Computed values

Compound  Symmetry  Case  Theory  Remark  Result
RhCuAl2  C2/m  -  DFT-PBE  -  average DOS within approximately ±0.2 eV of the Fermi level 0.346 states/eV per atom; average Fermi velocity 7.027 10⁵ m/s
Ga2NP  P3m1  on the lattice of Al2NP  DFT (r2SCAN)  -  average DOS within approximately ±0.2 eV of the Fermi level 0.053 states/eV per atom
WMoSb2  P-6m2  -0.8% biaxial strain in the (10-10) plane  DFT (r2SCAN)  -  average DOS within approximately ±0.2 eV of the Fermi level 0.431 states/eV per atom; average Fermi velocity 5.672 10⁵ m/s
Fe3Ni3C2  C2  -4.5% uniaxial strain along [001]  revPBE  -  average DOS within approximately ±0.2 eV of the Fermi level 0.795 states/eV per atom; degree of spin polarisation around EF -30.78 %; largest local magnetic moment (spin contribution) 1.943 μ_B
δ-niobium(III) nitride  -  -  MS2  -  average DOS within approximately ±0.2 eV of the Fermi level 0.433 states/eV per atom; average Fermi velocity 8.913 10⁵ m/s
GaAlTe3  C2/m  -  PBEsol+D3(BJ)  doubtful  average DOS within approximately ±0.2 eV of the Fermi level 0.133 states/eV per atom
AgAuCuSn  P3m1  -1% biaxial strain in the (0001) plane  DFT-PBEsol  -  average DOS within approximately ±0.2 eV of the Fermi level 0.392 states/eV per atom; average Fermi velocity 9.141 10⁵ m/s; mean in-plane normal stress in the tension-positive convention -1.344 GPa
Ge2SbGaTe5  P3m1  +3% biaxial strain in the (0001) plane  DFT-PBEsol  doubtful  average DOS within approximately ±0.2 eV of the Fermi level 0.207 states/eV per atom
BaAlSi  P-6m2  -1.5% biaxial strain in the (0001) plane  DFT (r2SCAN)  -  average DOS within approximately ±0.2 eV of the Fermi level 0.464 states/eV per atom; average Fermi velocity 4.908 10⁵ m/s; E_strained − E_unstrained 5.997 meV per atom; mean in-plane normal stress in the tension-positive convention -2.315 GPa
MoReS4  P-6m2  at 8 GPa  optB88-vdW  -  average DOS within approximately ±0.2 eV of the Fermi level 0.447 states/eV per atom
NaAl2As2  R-3m  -  DFT (LDA)  -  average DOS within approximately ±0.2 eV of the Fermi level 0.194 states/eV per atom
InGaNSb  P3m1  +3% biaxial strain in the (0001) plane, other dimensions held  DFT-PBE  -  average DOS within approximately ±0.2 eV of the Fermi level 0.199 states/eV per atom; E_strained − E_unstrained 17.19 meV per atom; mean in-plane normal stress in the tension-positive convention 3.675 GPa
Ta2CoCuSn2  P3m1  -  DFT-PBEsol  -  average DOS within approximately ±0.2 eV of the Fermi level 0.738 states/eV per atom
InGaBi2  P4/mmm  +4.5% biaxial strain in the (001) plane, other dimensions held  MS2  -  average DOS within approximately ±0.2 eV of the Fermi level 0.589 states/eV per atom; average Fermi velocity 8.540 10⁵ m/s
In4P2BiSb  Cm  -  DFT-PBE  -  average DOS within approximately ±0.2 eV of the Fermi level 0.103 states/eV per atom
Au2Cu2In3Sn  Pmm2  -0.5% biaxial strain in the (001) plane  DFT-PBE  -  average DOS within approximately ±0.2 eV of the Fermi level 0.328 states/eV per atom; E_strained − E_unstrained 0.308 meV per atom; mean in-plane normal stress in the tension-positive convention -0.469 GPa
NbSe2 (niobium(IV) selenide)  I41/amd  -  DFT (r2SCAN)  -  average DOS within approximately ±0.2 eV of the Fermi level 0.396 states/eV per atom
MnFeNi  I4mm  +2.25% uniaxial strain along [001], other dimensions held  DFT-PBEsol  not the ground state  average DOS within approximately ±0.2 eV of the Fermi level 1.430 states/eV per atom; average Fermi velocity 2.193 10⁵ m/s; degree of spin polarisation around EF 48.14 %; largest local magnetic moment (spin contribution) 2.323 μ_B
LiPt2CuO6  R32  -  DFT-PBE  doubtful  average DOS within approximately ±0.2 eV of the Fermi level 0.625 states/eV per atom; largest local magnetic moment (spin contribution) 0.429 μ_B
Ti3VSi4  Pmmm  -  optB86b-vdW  -  average DOS within approximately ±0.2 eV of the Fermi level 0.651 states/eV per atom
PbGeCTe  -  sheet, -2% biaxial strain in its plane  DFT-PBEsol  doubtful  average DOS within approximately ±0.2 eV of the Fermi level 0.222 states/eV per atom
In2PSb  P3m1  -  DFT (r2SCAN)  -  average DOS within approximately ±0.2 eV of the Fermi level 0.035 states/eV per atom
Hf2Zr3C5  R-3m  -  r2SCAN+rVV10  -  average DOS within approximately ±0.2 eV of the Fermi level 0.128 states/eV per atom
InB3N3Sb  Pmm2  -  PBE+D3(BJ)  -  average DOS within approximately ±0.2 eV of the Fermi level 0.193 states/eV per atom
TiSSe  -  sheet, +2.4% uniaxial strain in its plane, at right angles to a shortest lattice vector  LDA+SOC  doubtful  average DOS within approximately ±0.2 eV of the Fermi level 0.203 states/eV per atom
Eu2GaAl3  R-3m  -  DFT-PBE  doubtful  average DOS within approximately ±0.2 eV of the Fermi level 1.115 states/eV per atom; degree of spin polarisation around EF 61.87 %
Ta3WVC5  R3m  -  DFT-PBE  -  average DOS within approximately ±0.2 eV of the Fermi level 0.421 states/eV per atom
Ba2Mn3As2O2  I4/mmm  -  DFT (r2SCAN)  not the ground state; doubtful  average DOS within approximately ±0.2 eV of the Fermi level 0.447 states/eV per atom
delafossite PdCoO2  R-3m  -  DFT (LDA)  doubtful  average DOS within approximately ±0.2 eV of the Fermi level 0.171 states/eV per atom
WNb  Imma  -  DFT (r2SCAN)  -  average DOS within approximately ±0.2 eV of the Fermi level 0.598 states/eV per atom; average Fermi velocity 6.781 10⁵ m/s
Li (elemental lithium)  P63/mmc  -  vdW-DF-C09  -  average DOS within approximately ±0.2 eV of the Fermi level 0.486 states/eV per atom; average Fermi velocity 7.718 10⁵ m/s
TiWMoAl  F-43m  -  DFT (LDA)  -  average DOS within approximately ±0.2 eV of the Fermi level 0.999 states/eV per atom; average Fermi velocity 2.614 10⁵ m/s